Calculated properties

BEEF-vdW run on Br₂O₆Sb₄Sr in #139 finished: formation energy = -1.5 eV/atom
PET-OMat-S (machine-learned potential) run on ordered Mg₀.₂₅Cd₀.₇₅Te in #215 finished: formation energy = -0.6 eV/atom
DFT (LDA) run on Fe10Ga5Si in Immm (remark: doubtful: it includes the strain energy of another functional's geometry) finished: formation energy = -0.2 eV/atom
DFT (r2SCAN) run on Pt₃Tl₇ in #229 finished: formation energy = -0.1 eV/atom
MS-B86bl run on SSc₂ in #186 finished: formation energy = -1.2 eV/atom
LAK run on C₂N₂O₂Sn in #2 (remark: doubtful: it includes the strain energy of another functional's geometry) finished: formation energy = -0.6 eV/atom
DFT (PBEsol) run on GePdZr in #62 finished: formation energy = -1.0 eV/atom
MACE-MPA-0 (machine-learned potential) run on Ag₂AuCu₅ in #74 finished: formation energy = 0.1 eV/atom
DFT (r2SCAN) run on GaN₄ in #12 (remark: doubtful) finished: formation energy = 0.6 eV/atom
DFT (r2SCAN) run on ZrTiN2 in C2 finished: formation energy = -1.9 eV/atom
rev-vdW-DF2 run on BrSbSe in #156, P3m1-type order, 25% pairs of dissimilar atoms finished: formation energy = -0.4 eV/atom
DFT (r2SCAN) run on NbSe₄Ta₂ in #6 finished: formation energy = -0.9 eV/atom
MACE-MPA-0 (machine-learned potential) run on NdY2O4Cl in P4/mmm finished: formation energy = -3.3 eV/atom
SevenNet-l3i5 (machine-learned potential) run on Ba3La3YO9 in R3 finished: formation energy = -3.1 eV/atom
hybrid DFT (HSE06) run on Bi₂Se₃ in #148 (remark: doubtful: it includes the strain energy of another functional's geometry) finished: formation energy = -0.3 eV/atom; vs measured: Bi2Se3 (R-3m): formation enthalpy -140.2 kJ/mol, or -0.2906 eV/atom
r²SCAN+D3(BJ) run on GaHS in #38 finished: formation energy = -0.3 eV/atom
DFT (PBEsol) run on Cu₆TaTe₈V in #115 finished: formation energy = -0.2 eV/atom
MS-B86bl run on Ca₂Ni₃ in #164 finished: formation energy = -0.1 eV/atom
DFT (r2SCAN) run on ordered In₀.₂Sc₀.₈N in #87 finished: formation energy = -1.7 eV/atom
vdW-DF-cx run on CuGa₂Ir₄Zn in #123 (remark: doubtful: it includes the strain energy of another functional's geometry) finished: formation energy = -0.2 eV/atom
DFT (r2SCAN) run on AsGdMgO in #129 finished: formation energy = -2.2 eV/atom
r²SCAN+rVV10 run on Ge₂Te₃ in #62 finished: formation energy = 0.0 eV/atom
PET-OMAD-S (machine-learned potential) run on PbY₂Zn₂ in #127 finished: formation energy = -0.5 eV/atom
MACE-MPA-0 (machine-learned potential) run on MnCo4Ga3 in Pmmm finished: formation energy = -0.3 eV/atom